compound & system & method & remark & result \\
\hline
CO adsorbed on the Ru(0001) surface with 7.9 preadsorbed CO per nm² & 1.02 nm² cell & RPBE//rev-vdW-DF2 & the same calculation in rev-vdW-DF2 missed its lab check on clean surfaces & ΔE$_{ads}$ (negative for stable adsorption) -0.88 eV; adsorption energy penalty vs. the clean surface (positive = weaker binding) 0.77 eV \\
CH$_4$ on 1 ML H-capped Si(110) (one H atop each top Si) & coverage 0.80 per nm², intact & r2SCAN+rVV10 & not checked against measurements & binding energy to the surface (negative if bound) -0.10 eV \\
Ru(EtCp)2 adsorbed on fluorinated monoclinic HfO2(-111), with 18.3 F per nm² & coverage 0.76 per nm², intact & r2SCAN+rVV10 & not checked against measurements; the surface is metastable, as it has a lower form; a bond of the surface opens & binding energy to the surface (negative if bound) -0.77 eV \\
SiH2(NHtBu)2 adsorbed on hydroxylated α-Al2O3(0001), with 15.3 bridging OH per nm² & coverage 0.73 per nm², intact & ωB97M-V//r2SCAN+rVV10 & not checked against measurements & binding energy to the surface (negative if bound) -1.06 eV \\
ethanol vapor adsorbed on unpassivated Cu(100) & coverage 0.99 per nm², intact & rev-vdW-DF2 & the same calculation in r2SCAN+rVV10 missed its lab check & binding energy to the surface (negative if bound) -0.55 eV \\
HN(CH$_3$)$_2$ adsorbed on the Al-terminated RuAl(100) surface & - & r2SCAN+rVV10//rev-vdW-DF2 & the same calculation in rev-vdW-DF2 missed its lab check & ΔE$_{ads}$ (negative for stable adsorption) -1.22 eV; E$_f$ [CH$_4$(g)/NH$_3$(g)/H$_2$(g) reference] 0.90 eV \\
ZnEt2 adsorbed on bare InP(110) & coverage 0.68 per nm², intact & r2SCAN+rVV10 & this method missed its lab check & binding energy to the surface (negative if bound) -1.19 eV \\
TiCl$_4$ on an initially clean (110) surface of In$_{0.5}$Ga$_{0.5}$As & coverage 0.69 per nm², intact & RPA@PBEsol//r2SCAN+rVV10 & not checked against measurements; the alloy is an ordered stand-in & binding energy to the surface (negative if bound) -1.02 eV \\
SF$_4$ adsorbate on a hydroxylated monoclinic ZrO$_2$(-111) surface with a bridging OH coverage of 4.5 per nm² & coverage 0.75 per nm², intact & r2SCAN+rVV10 & not checked against measurements; at best metastable, as a reacted form is lower in r2SCAN+rVV10 & binding energy to the surface (negative if bound) -0.97 eV \\
MeSH adsorbed on bare CoSi2(111), ending in a Si-Co-Si trilayer & coverage 0.91 per nm², intact & r2SCAN+rVV10 & not checked against measurements & binding energy to the surface (negative if bound) -1.14 eV \\
Si(nPr)(OMe)3 adsorbed on amorphous Si2N2O with 1.7 NH2, 3.4 OH and 3.4 NH per nm² & coverage 0.85 per nm², intact & ωB97M-V//r2SCAN+rVV10 & not checked against measurements; one small patch, and a learned potential made the glass; the surface is metastable, as it has a lower form & binding energy to the surface (negative if bound) -0.97 eV \\
cyclo[CH2CH2CH2CH2CH2CH2] adsorbed on Mo/N-terminated β-Mo2N(001) & - & rev-vdW-DF2 & this method missed its lab check & ΔE$_{ads}$ (negative for stable adsorption) -0.68 eV; ΔE$_{form}$ (ref. CH$_4$(g) and H$_2$(g)) 3.13 eV \\